With r2SCAN molecular dynamics, we obtain for the recoil ejection of F from the surface of initially bare Al(100), then modified (added F: 6.3 per nm²) (kick along the outward normal to the F atom, which has 1 F-Al bond to the surface and is outermost, 1.27 nm² cell at 0 K, one trajectory after a recoil of 8.199 eV) a maximum force opposing ejection of the F atom of 4.59 eV/Å, an upward displacement of the F atom at maximum force of 0.53 angstrom, a polar angle of the outgoing velocity as the F comes free of 0 deg, a kinetic energy of F parallel to the surface at the moment of escape of 0.00 eV, a lattice kinetic energy as the departing F atom clears the slab of 0.57 eV and a max atomic displacement (slab atoms, at the time of F escape) of 0.44 angstrom.